First-principles data

C24H24MnN6O10 [P-1] / r2SCAN + SOC / magnetocrystalline anisotropy energy per unit volume: 0.0022 MJ/m³ / magnetocrystalline anisotropy energy: 0.0082 meV per magnetic atom
MnO6Sr2Ti [P4/mmm] / r2SCAN + SOC / magnetocrystalline anisotropy energy per unit volume: 0.029 MJ/m³